First-principles data

With r²SCAN, we obtain for B20 FeGe (P213) a formation energy per atom of 0.11 eV atom⁻¹.

Calculations on Rb2Nb6VCl18 (R-3) with r2SCAN+U yield a formation energy per atom of -1.67 eV atom⁻¹.

With r²SCAN, we obtain for TmRuGe (Pnma) a formation energy per atom of -0.80 eV atom⁻¹.

With r2SCAN+rVV10, we obtain for orthorhombic niobium rhodium telluride NbRhTe5 (Cmcm) a formation energy per atom of -0.42 eV atom⁻¹.

With r²SCAN, we obtain for tetragonal lanthanum palladium tin silicide La2Pd4Sn3Si (P-4m2) a formation energy per atom of -0.84 eV atom⁻¹.

With r²SCAN, we obtain for tetragonal Ti6FeNi intermetallic (I4/mmm) a formation energy per atom of -0.11 eV atom⁻¹.

With r2SCAN+rVV10, we obtain for triclinic C14H13AgN2O10 (P-1) a formation energy per atom of -0.56 eV atom⁻¹.

Calculations on orthorhombic lanthanum zinc oxide La3ZnO (Imma) with r2SCAN+rVV10 yield a formation energy per atom of -1.38 eV atom⁻¹.

Calculations on Mn2TiS4 (Imma) with r²SCAN yield a formation energy per atom of -1.25 eV atom⁻¹.

Calculations on tetragonal titanium zinc antimonide Ti10ZnSb5 (I422) with r²SCAN yield a formation energy per atom of -0.56 eV atom⁻¹.

Calculations on orthorhombic cesium copper chloride Cs2CuCl4 (Pnma) with r2SCAN+U+rVV10 yield a formation energy per atom of -1.67 eV atom⁻¹.

With r²SCAN, we obtain for orthorhombic Ba2CuZn3 intermetallic (Fmmm) a formation energy per atom of -0.14 eV atom⁻¹.

With r²SCAN, we obtain for rhombohedral Fr2GeTe3O12 (R-3m) a formation energy per atom of -1.40 eV atom⁻¹.

With r²SCAN, we obtain for tetragonal ZrMn2Al5 intermetallic (I4/mmm) a formation energy per atom of -0.43 eV atom⁻¹.

Calculations on monoclinic Ti4CSb (C2/c) with r²SCAN yield a formation energy per atom of -0.56 eV atom⁻¹.

With r2SCAN+rVV10, we obtain for monoclinic TlUTe2Cl (P21/m) a formation energy per atom of -1.07 eV atom⁻¹.